## NH3* dissociation to NH2* + H* on O/Mo(110) with 10.7 O atoms/nm², 1.12 nm² cell
optB88-vdW//rev-vdW-DF2 results
remark: the same calculation in rev-vdW-DF2 missed its lab check on clean surfaces' barriers; the layer has a lower arrangement that the search missed; the barrier may be too high, as the path starts above the reactants' lowest state
reaction barrier measured from the adsorbed reactant: 1.27 eV
transition-state destabilisation relative to the clean surface, both energies referenced to the gas (positive = less stable): 0.18 eV

## Mg substituting for Ni at the Σ3 (112)[1-10] symmetric tilt grain boundary in CsCl-type NiAl, most stable site, one solute atom per 0.80 nm²
DFT-r2SCAN results
distance between the magnesium solute and its closest nickel neighbor: 2.43 Å
distance between the magnesium solute and its closest aluminum neighbor: 2.58 Å
Mg solute Voronoi volume: 13.4 Å^3

## amorphous mixed oxide of indium, gallium and zinc in the atomic proportions 5:1:6, O atom (bonded to 1 In and 3 Zn; 3.65 Å from the defect) at interstitial H (charge -1; as a hydroxyl; nearest metals Zn at 2.3 Å, In at 2.6 Å, In at 2.8 Å, Zn at 2.9 Å and In at 2.9 Å)
HSE06 on r²SCAN geometries results
remark: such values missed their lab check; a learned potential made the glass; it may ionize in a larger cell; metals trap two of the electrons, and in HSE06 such forms are almost never as stable as charge +1
C_Q(¹⁷O): -2.78 MHz

## reaction RuCl2(CO)3(g) + 2/3 SiH3CH3(g) → Ru(s) + 2/3 SiCl3CH3(g) + 3 CO(g) + H2(g)
ωB97M(2) with measured sublimation enthalpies results
remark: the same calculation in ωB97M-V missed its lab check
298 K reaction enthalpy: -0.45 eV

## the gas-phase dissociative ionization e⁻ + SnMeBr → SnBr + CH3⁺ + 2 e⁻
ωB97M-V//ωB97X-D3(BJ) results
remark: not checked against measurements
thermochemical threshold at 0 K: 12.08 eV

## gas-phase reaction As(OEt)3 → AsH(OEt)2 + MeCHO
CCSD(T)//PBE0-D3(BJ) results
remark: not checked against measurements
one-step enthalpy of the transition state relative to the reactants at 298 K: 213.6 kJ mol⁻¹

## NH on the (111) surface of rhodium precovered with 4.0 carbon atoms per nm², 1.01 nm² cell
RPBE//rev-vdW-DF2 results
remark: the same calculation in rev-vdW-DF2 missed its lab check on clean surfaces; the layer rearranges into a higher form than its reference, and a lower one may exist
formation energy referenced to gas-phase NH3 and H2: 0.56 eV
ΔE_ads relative to the clean surface (positive = weaker adsorption): 0.30 eV

## β-silicon nitride in P6_3/m, no. 176, O(i)-O(i) pair, charge -1, spin 1/2, about C1 symmetry
PBEsol on HSE06 geometries results
N↑ − N↓ summed over all N atoms: 0.85 electrons
N↑ − N↓ summed over all O atoms: 0.10 electrons
N↑ − N↓ summed over all Si atoms: 0.06 electrons

## wurtzite GaN in P63mc, Cd on Ga's site next to interstitial H, charge 0, Cs symmetry, local vibrational mode: the highest of 4, mainly a stretch of N-H
DFT-r2SCAN results
H→D isotope shift of the defect's harmonic vibrational frequency: -895.2 cm^-1
H/D wavenumber ratio in the harmonic approximation on deuteration of the defect: 1.371
harmonic ¹⁴N → ¹⁵N isotope shift for an N atom 1.02 Å from the defect H atom: -6.9 cm^-1

## wurtzite GaN with Y on 8.33% of the cation sites, stress-free, one quasi-random Ga44Y4N48 cell
DFT-r2SCAN results
remark: the same calculation in r2SCAN+rVV10 missed its lab check
high-frequency dielectric constant perpendicular to the c axis: 5.58
ion-clamped dielectric constant parallel to c: 5.72

## 4H-silicon carbide, B(Si)-C(i) pair, 4H polytype, charge 0, Cs symmetry
DFT-r2SCAN results
shortest B–C bond length at the defect: 1.458 Å
total spin magnetic moment: 1 Bohr magnetons

## rs-ZnO with 4.17% Sc and 2.08% charge-compensating vacancies on the cation sites, stress-free, one quasi-random Zn45Sc2O48 cell
DFT (LDA) results
remark: the same calculation in r2SCAN+rVV10 missed its lab check
energy referenced to the wurtzite polymorph: 157.2 meV per formula unit

## bare monoclinic HfO2(-111), Si atom (in Cl4Si2; bonded to 2 Cl and Si, and to O of the surface; one of 2 alike) of reacted Si2Cl6 (split into Cl4Si2 (on Hf and O) and 2 × Cl (on Hf)), coverage 0.76 per nm²
r²SCAN on r²SCAN+rVV10 geometries results
remark: other products may be lower
Bader charge on Si in the ground state: 2.47 e
Bader charge on core-ionised Si, counting the hole's positive charge: 1.69 e
Bader electrons gained by the adsorbate upon core-hole creation (overestimates the charge transfer): 0.31
range (max − min) of Si 2p3/2 shifts over like atoms in the initial-state approximation: 0.28 eV

## gas-phase dissociative electron attachment e⁻ + PhEt → Ph + C2H5⁻, parent molecule: ethylbenzene
B2GP-PLYP-D3(BJ)//ωB97X-D3(BJ) results
remark: not checked against measurements
thermochemical threshold at 0 K: 4.64 eV

## excess Sb atom in non-crystalline Si3N4, mean over cells' lowest sites
r²SCAN+rVV10 on r²SCAN geometries results
remark: not checked against measurements; a learned potential made the glass; the guest binds to a flaw of the glass in some cells
(+3/+2) triple donor level above the valence band: 0.89 eV
(+2/+1) double donor level above the valence band: 0.91 eV
(+1/0) donor level above the valence band: 1.69 eV
(0/-1) acceptor level above the valence band: 1.94 eV

## a Si dangling bond (backed by two N and one O) near the interface of Si2N2O on Si(001), 3.5 Å into the amorphous Si2N2O from interface 1, total charge 0, reaction: Si-H + HF → Si-F + H2
r²SCAN + harmonic transition-state theory results
remark: one path at one site in one model; only H's modes are counted; no tunnelling; not checked against measurements
ratio of forward rate constants for H and D, kf(H)/kf(D), at 125 °C: 3.6
ratio of forward rate constants for H and D, kf(H)/kf(D), at 400 °C: 2.3